DFT results

Q: What does DFT (LDA) give for rhombohedral Sb4Te3 [#166]?
A: The density is 6.81 g/cm^3, the E_compound − E_competing phases is 1 meV per atom and the DOS(EF) is 0.05 per eV per atom.

Q: What does DFT-r2SCAN give for Ti4O5 [I4/m]?
A: The density is 5.00 g/cm^3, the E_compound − E_competing phases is 56 meV per atom, the atomisation energy per atom is 6.61 eV atom⁻¹ and the DOS(EF) is 0.39 per eV per atom.

Task: estimate the DFT-r2SCAN result for orthorhombic LiCdPO4 [#33].
Answer: density 4.39 g/cm^3, E_compound − E_competing phases -1 meV per atom and atomisation energy per atom 4.74 eV atom⁻¹

Experimentally, Na2Sn (phase not stated) has a density of 3.111 g/cm³ (298 K).
Q: What does DFT-r2SCAN give for orthorhombic Na2Sn [#63]?
A: The density is 3.43 g/cm^3, the E_compound − E_competing phases is 31 meV per atom, the atomisation energy per atom is 2.02 eV atom⁻¹ and the DOS(EF) is 0.31 per eV per atom.

Task: estimate the DFT-r2SCAN result for trigonal Zr2SnO6 [#162].
Answer: density 5.94 g/cm^3, E_compound − E_competing phases 183 meV per atom and atomisation energy per atom 6.46 eV atom⁻¹

Q: What does DFT-r2SCAN give for monoclinic K3LiIrO4 [#15]?
A: The density is 4.31 g/cm^3, the E_compound − E_competing phases is -40 meV per atom and the atomisation energy per atom is 4.03 eV atom⁻¹.

Task: estimate the DFT-r2SCAN result for MgIr7 [Fm-3m].
Answer: density 19.95 g/cm^3, E_compound − E_competing phases -15 meV per atom, atomisation energy per atom 6.60 eV atom⁻¹ and DOS(EF) 0.73 per eV per atom

Q: What does r2SCAN+U give for Zn3Mo2O8(TeO3) [C2/m]?
A: The density is 5.40 g/cm^3 and the E_compound − E_competing phases is 13 meV per atom.